Simulation summary

Formula; Space group; Functional; Atomic volume [Å³ per atom]
RuSi2; I4/mcm; PBEsol; 13.9